DFT results

We ran MS-PBEl on Ir7Al3 in C2/m (+2% biaxial strain in the (010) plane, other dimensions held) and found that its DOS within ~0.2 eV of EF is 0.579 states/eV per atom.

We ran HISS on V2RhCo in P4/mmm (on the lattice of V2RhPt) and found that its DOS within ~0.2 eV of EF is 0.821 states/eV per atom and its Fermi-surface average of vF is 4.577 10⁵ m/s.

When Ni2AuIn in P4/mmm (+0.75% biaxial strain in the (100) plane) is calculated with TASK, the DOS within ~0.2 eV of EF is 0.269 states/eV per atom and the Fermi-surface average of vF is 4.436 10⁵ m/s.

We ran PBE on V3Ni2Ge3 in Cmcm and found that its maximum atom-resolved spin moment is 0.010 μB.

We ran r2SCAN+rVV10 on W5CoRu5Pt in Imm2 (on the lattice of Nb5CoRu5Pt) and found that its magnetization M is 0.18 μ_B/atom.

When C6H4F8N2O6 in P-1 (-1% uniaxial strain along [100]) is calculated with HSE06+D3, the calculated minimum direct band gap is 6.421 eV.

When PbCd2ZnSe4 in P1 (Cm order with 54% unlike pairs) is calculated with PET-OMat-S+D3(BJ) (machine-learned potential), the average volume per atom is 27.3 Å³ per atom.

We ran optB88-vdW on ordered In0.4Ga0.2Al0.4N in I-4m2 and found that its average volume per atom is 13.0 Å³ per atom.

We ran HISS+SOC on ordered Hg0.375Zn0.625S0.75Te0.25 in P3m1 and found that its me* is 0.17 m0.

When Ir7Cd in Fm-3m (on the lattice of Ir7Ga) is calculated with SevenNet-0 (machine-learned potential), the bulk elastic modulus is 331 GPa.

When C7Br9N in Fdd2 is calculated with vdW-DF-cx (remark: doubtful), the hole effective mass (harmonic mean over directions) is 5.259 m0.

We ran PBEsol on Sr2LaTaO6 in R-3 and found that its median optical transition energy is 7.965 eV.

We ran PBEsol on LaNiRuAl2 in P4/nmm and found that its average volume per atom is 17.9 Å³ per atom.

When Si2GeC3 in Cm (-1.6% biaxial strain in the (100) plane) is calculated with PBEsol, the hole effective mass (harmonic mean over directions) is 0.611 m0, the E_strained − E_unstrained is 10.94 meV atom⁻¹ and the mean in-plane stress (negative in compression) is -9.575 GPa.

We ran WC on SnSiGeO6 in P1 (+2.4% biaxial strain in the (010) plane) and found that its me* is 0.50 m0.

We ran MS2 on SrPd2SnP in I4mm (-2.4% biaxial strain in the (001) plane) and found that its DOS within ~0.2 eV of EF is 0.488 states/eV per atom.

We ran PET-MAD-S 1.6 (machine-learned potential) on Pb7SnSe8 in Fm-3m and found that its average volume per atom is 29.3 Å³ per atom.

We ran evGW0@r2SCAN on copper zinc tin sulfide in Fmm2 and found that its calculated VBM–CBM gap is 0.65 eV.

When SrLi2Ni in Cmcm is calculated with PET-OMat-S (machine-learned potential), the Hill shear modulus is 18.37 GPa, the modulus of elasticity (Hill average) is 44.77 GPa, the ν (Hill average) is 0.218, the longitudinal wave velocity of the polycrystalline aggregate is 4.122 km s⁻¹, the aggregate shear-wave velocity VS is 2.475 km s⁻¹ and the Debye characteristic temperature from elastic data is 290.1 K.

When NbGe in Immm is calculated with r2SCAN, the DOS within ~0.2 eV of EF is 0.265 states/eV per atom and the Fermi-surface average of vF is 3.509 10⁵ m/s.

We ran HSE06 on calcium magnesium oxide in Pmmn and found that its me* is 0.37 m0.

When Ni2AuIn2 in P3m1 is calculated with MACE-MPA-0 (machine-learned potential) (remark: without LO-TO splitting), the ω_max(Γ) is 204 cm⁻¹.

When AgZrPd2 in P63/mmc is calculated with PET-OMAD-S (machine-learned potential), the bulk elastic modulus is 152 GPa.

When LaPtAu2 in C2/c (at 3 GPa) is calculated with PBEsol, the DOS within ~0.2 eV of EF is 0.442 states/eV per atom.